First-principles data

Cu3Zn2O5 [I4/mmm] / r²SCAN / density: 6.70 g/cm³ / energy above competing phases: 160 meV/atom / cohesive energy: 3.84 eV/atom / states at Fermi level: 0.20 per eV per atom